Computed values

Q: What does DFT-PBE give for the (110) surface of ScHfRu2 in P4/mmm (6.8 Å film)?
A: The electronic density of states near the Fermi level (within about 0.2 eV) is 1.032 states/eV per atom.